Calculations on Ca5Cu3 (I4/mcm) with DFT (r2SCAN) yield a lightness (L*) of 86, a CIELAB a* of -1, a color parameter b* of 9 and a CIELAB chroma of 9.
Calculations on La3Pd13B2 (P6/mmm) with DFT (r2SCAN) yield a lightness (L*) of 79, a CIELAB a* of -1, a color parameter b* of 0.00 and a CIELAB chroma of 1.
With DFT (r2SCAN), we obtain for MnPd2Ag (P4/mmm) a lightness (L*) of 83, a CIELAB a* of 0.00, a color parameter b* of -1 and a CIELAB chroma of 1.
Calculations on Mn2Ge (P-62m) with DFT (r2SCAN) yield a lightness (L*) of 79, a CIELAB a* of 2, a color parameter b* of 5 and a CIELAB chroma of 6.
Calculations on Sc6GeP2Se3 (C2/m) with DFT (r2SCAN) yield a lightness (L*) of 66, a CIELAB a* of 1, a color parameter b* of 4 and a CIELAB chroma of 4.
Calculations on ZrNbFe4 (F-43m) with DFT (r2SCAN) yield a lightness (L*) of 81, a CIELAB a* of -1, a color parameter b* of 3 and a CIELAB chroma of 3.
Calculations on ZrTa3C4 (Pm-3m) with DFT (r2SCAN) yield a lightness (L*) of 69, a CIELAB a* of 14, a color parameter b* of 18 and a CIELAB chroma of 23.
With DFT (r2SCAN), we obtain for ZrGa2Al3 (C2/c) a lightness (L*) of 83, a CIELAB a* of 0.00, a color parameter b* of -1 and a CIELAB chroma of 1.
Calculations on ordered Ga0.5Al0.5 (I4_1/amd) with DFT (r2SCAN) yield a lightness (L*) of 97, a CIELAB a* of 0.00, a color parameter b* of 0.00 and a CIELAB chroma of 1.
With DFT (r2SCAN), we obtain for Y2MgGeC (P4/mmm) a lightness (L*) of 74, a CIELAB a* of -2, a color parameter b* of 4 and a CIELAB chroma of 5.
Calculations on Nb4Rh3Ir (Pmmm) with DFT (r2SCAN) yield a lightness (L*) of 83, a CIELAB a* of -2, a color parameter b* of -1 and a CIELAB chroma of 2.
Calculations on Cu5Au (Cmmm) with DFT (r2SCAN) yield a lightness (L*) of 85, a CIELAB a* of 0.00, a color parameter b* of 9 and a CIELAB chroma of 9.
With DFT (r2SCAN), we obtain for Hf2CoIn (C2/m) a lightness (L*) of 76, a CIELAB a* of 2, a color parameter b* of 3 and a CIELAB chroma of 3.
With r2SCAN+rVV10, we obtain for Ag3ThBr2Cl6 (C2/m) a lightness (L*) of 37, a CIELAB a* of -2, a color parameter b* of -4 and a CIELAB chroma of 4.
With DFT (r2SCAN), we obtain for Nb6RuIn (Pm-3) a lightness (L*) of 84, a CIELAB a* of 1, a color parameter b* of 3 and a CIELAB chroma of 3.
With DFT (r2SCAN), we obtain for Y4Rh4Ga (C2/m) a lightness (L*) of 77, a CIELAB a* of 1, a color parameter b* of 0.00 and a CIELAB chroma of 1.